Computed values

Cd1 Hg1 Te3 Zn1 in P3m1, -3.6% equibiaxial strain in (0001) / Stillinger-Weber (force field) / lowest zone-center optical phonon frequency (negative if imaginary) 36.21 1/cm
Au3Bi in Fm-3m / MACE-MPA-0 (machine-learned potential) / lowest zone-center optical phonon frequency (negative if imaginary) 58.64 1/cm
hexagonal NiTe, -3% strain along the [0001] axis, no transverse cell relaxation / PBEsol / lowest zone-center optical phonon frequency (negative if imaginary) 98.98 1/cm
La1 O6 Sn2 Ta1 in C2/m / MACE-MPA-0+D3(BJ) (machine-learned potential) / lowest zone-center optical phonon frequency (negative if imaginary) -76.67 1/cm
O6 Pb2 Sn1 Zr1 in I4mm / MACE-MPA-0 (machine-learned potential) / lowest zone-center optical phonon frequency (negative if imaginary) -82.09 1/cm
Cl3 Cr1, ultrathin sheet / r2SCAN / lowest zone-center optical phonon frequency (negative if imaginary) 112.1 1/cm
N2 V1 W1 in P3m1 / LDA / lowest zone-center optical phonon frequency (negative if imaginary) 124.6 1/cm
Au1 C1 Sr2 in Cmcm / PET-MAD-S 1.6 (machine-learned potential) (remark: doubtful: it relaxed to a cell whose proportions differ from the given one's by over 8%) / lowest zone-center optical phonon frequency (negative if imaginary) 26.96 1/cm
ZnSnO2 in P4mm, at 2 GPa / PET-OMat-S+D3(BJ) (machine-learned potential) / lowest zone-center optical phonon frequency (negative if imaginary) 145.6 1/cm
Al2 Ge2 Pd1 in P-3m1 / PET-OMat-S (machine-learned potential) / lowest zone-center optical phonon frequency (negative if imaginary) 89.33 1/cm
PtCu6 in R-3m / GFN1-xTB (tight binding) / lowest zone-center optical phonon frequency (negative if imaginary) 26.89 1/cm
Rb2AuCuO4 in Amm2 / SevenNet-0 (machine-learned potential) / lowest zone-center optical phonon frequency (negative if imaginary) 53.74 1/cm
AuCu3-type ThSn$_{3}$ / SevenNet-0 (machine-learned potential) / lowest zone-center optical phonon frequency (negative if imaginary) 32.23 1/cm
ordered AgGaS$_{0.5}$Se$_{1.5}$ in P3m1 / PBE+D3(BJ) / lowest zone-center optical phonon frequency (negative if imaginary) -41.34 1/cm
WB2 in P6/mmm, on the lattice of MgB2 / BLYP / lowest zone-center optical phonon frequency (negative if imaginary) -33.93 1/cm
Au2 Hf1 in I4/mmm, at p = 4 GPa / MACE-MPA-0 (machine-learned potential) / lowest zone-center optical phonon frequency (negative if imaginary) 105.1 1/cm
O4 Si1 Ti1 in Cmmm / PET-OMat-S (machine-learned potential) / lowest zone-center optical phonon frequency (negative if imaginary) 97.09 1/cm
zinc-blende AlAs in F-43m, -1.5% strain applied along the [111] axis / PBEsol / lowest zone-center optical phonon frequency (negative if imaginary) 355.7 1/cm
ordered Sn$_{0.25}$Si$_{0.75}$ in P-4m2, lattice parameters set to GeSi$_{3}$ values / GFN1-xTB (tight binding) / lowest zone-center optical phonon frequency (negative if imaginary) 28.99 1/cm
Pb1 S1 Se2 Sn2 in P-3m1, -3.6% equibiaxial strain in (11-20) / PET-OMat-S (machine-learned potential) / lowest zone-center optical phonon frequency (negative if imaginary) -37.30 1/cm
Hf1 O8 V3 in Immm / PBE / lowest zone-center optical phonon frequency (negative if imaginary) -95.68 1/cm
Ag1 Ga2 Li1 in Fm-3m / r2SCAN / lowest zone-center optical phonon frequency (negative if imaginary) 119.1 1/cm
ordered InCaAs$_{0.5}$Sb$_{0.5}$ in P4mm / PET-OMAD-S (machine-learned potential) / lowest zone-center optical phonon frequency (negative if imaginary) 25.83 1/cm
anti-NiAs-type NbN, -1% equibiaxial strain in (10-10) / PET-OMAD-S (machine-learned potential) / lowest zone-center optical phonon frequency (negative if imaginary) 183.9 1/cm
Al2 C1 S1 in R3m, -3% equibiaxial strain in (0001) / PBE / lowest zone-center optical phonon frequency (negative if imaginary) 141.3 1/cm / mean high-frequency relative permittivity 7.021 / orientationally averaged refractive index in the long-wavelength limit 2.650
Ga2 N6 Sc3 Y1 in P3m1 / MACE-MPA-0 (machine-learned potential) / lowest zone-center optical phonon frequency (negative if imaginary) -142.8 1/cm
HfZrCu6B in P4mm / SevenNet-0 (machine-learned potential) / lowest zone-center optical phonon frequency (negative if imaginary) 65.67 1/cm
In3 P2 Sb1 in I-4m2, lattice parameters set to In$_{3}$As$_{2}$Sb values / PBEsol / lowest zone-center optical phonon frequency (negative if imaginary) 47.60 1/cm
bismoclite (BiOCl) / PBE+D3(BJ) / lowest zone-center optical phonon frequency (negative if imaginary) 69.65 1/cm / mean high-frequency relative permittivity 6.152 / orientationally averaged refractive index in the long-wavelength limit 2.480 / optical anisotropy Δn (n$_{e}$ − n$_{o}$) -0.276; vs measured: refractive index 2.15 (at 589 nm, 298 K), size of the birefringence 0.03 (bismoclite, at 589 nm)
Bi1 Br1 Mg2 in R3m / PBE+D3(BJ) / lowest zone-center optical phonon frequency (negative if imaginary) 33.68 1/cm
F2 In2 Mg3 O5 in I4/mmm / SevenNet-l3i5 (machine-learned potential) / lowest zone-center optical phonon frequency (negative if imaginary) -246.7 1/cm
ordered Hf$_{0.5}$Zr$_{0.5}$SnO$_{4}$ in C2/m / MACE-MPA-0 (machine-learned potential) / lowest zone-center optical phonon frequency (negative if imaginary) 89.33 1/cm